Calculated properties

Compound, Case, Theory, Remark, Result
amorphous In-Zn oxide (In:Zn = 1:3), "O atom (bonded to 2 In and 2 Zn; 3.20 Å from the defect) at interstitial H (charge -1; as H on metal; nearest metals Zn at 1.6 Å, Zn at 1.9 Å, In at 2.2 Å, Zn at 3.0 Å and Zn at 3.1 Å)", r2SCAN, such values missed their lab check; a learned potential made the glass; usually not the lowest form at this charge, ¹⁷O NMR quadrupolar coupling parameter C_Q 1.69 MHz; asymmetry parameter η of the electric field gradient tensor 0.28
a-Ga-Zn-O (cation ratio Ga:Zn = 5:1), "O atom (bonded to 3 Ga at 1.85 to 2.06 Å), quenched structure 5, no defects", r2SCAN, such values missed their lab check; a learned potential made the glass, ¹⁷O NMR quadrupolar coupling parameter C_Q 4.91 MHz; asymmetry parameter η of the electric field gradient tensor 0.88
amorphous indium gallium zinc oxide with an atomic ratio of In:Ga:Zn = 1:3:6, "O atom (bonded to 2 Ga and 1 Zn; 3.02 Å from the defect) at an O vacancy holding one H (charge +1; as H on metal; the missing O was bonded to 4 Zn; nearest metals Zn at 2.0 Å, Zn at 2.0 Å, Zn at 2.9 Å, Zn at 2.9 Å and Zn at 3.3 Å)", HSE06 on r²SCAN geometries, "such values missed their lab check; a learned potential made the glass; the sign means little, as η is near 1", ¹⁷O NMR quadrupolar coupling parameter C_Q 5.28 MHz
amorphous indium gallium zinc oxide with an atomic ratio of In:Ga:Zn = 2:3:1, "O atom (bonded to 1 In and 2 Ga; 3.56 Å from the defect) at an O vacancy holding one H (charge +1; as H on metal; the missing O was bonded to 1 In and 2 Ga; nearest metals Ga at 1.8 Å, In at 2.2 Å, Ga at 2.5 Å, Ga at 3.4 Å and Ga at 3.8 Å)", r2SCAN, such values missed their lab check; a learned potential made the glass, ¹⁷O NMR quadrupolar coupling parameter C_Q 4.93 MHz; asymmetry parameter η of the electric field gradient tensor 0.50